LAK on r²SCAN geometries predicts that a Zn atom (bonded to 4 O; 3.98 Å from the defect) at an O vacancy holding two H (charge +2; as one H on metal and a hydroxyl; the missing O was bonded to 3 In and 1 Zn; nearest metals In at 2.0 Å, In at 2.5 Å, In at 2.6 Å, Zn at 2.6 Å and In at 3.6 Å) in amorphous 5:1:3 indium-gallium-zinc oxide (remark: such values missed their lab check; a learned potential made the glass) has a ⁶⁷Zn NMR quadrupolar coupling parameter C_Q of 18.8 MHz.
ωB97M-V//ωB97X-D3(BJ) predicts that the gas-phase dissociation InBr3(SMe2)⁺ (in loosely held pieces) → InBr3⁺ + Me2S (remark: not checked against measurements; DFT may falsely share the charge between the ion's pieces) has a ΔE_diss(0 K) of 2.20 eV.
PW6B95-D3(BJ)//ωB97X-D3(BJ) gives the gas-phase reaction of Pt(PF₃)₃ with H₂O giving the oxidative-addition product PtH(OH)(PF₃)₃ (remark: the same calculation in ωB97M-V missed its lab check on transition metals' reaction enthalpies; a species has a lower, rearranged form) a heat of reaction ΔH at 298 K of 107.3 kJ/mol.
r²SCAN + T-matrix and Boltzmann transport gives Fe on B's site in BN (F-43m) (charge +1, no free-carrier scattering) (remark: this method missed its lab check on dopants that give free carriers; the defect's scattering is probably a little low) a defect concentration nd that lowers κL by 10% at 300 K of 3.7e+18 cm⁻³ and a defect concentration nd that lowers κL by 50% at 300 K of 7.6e+19 cm⁻³.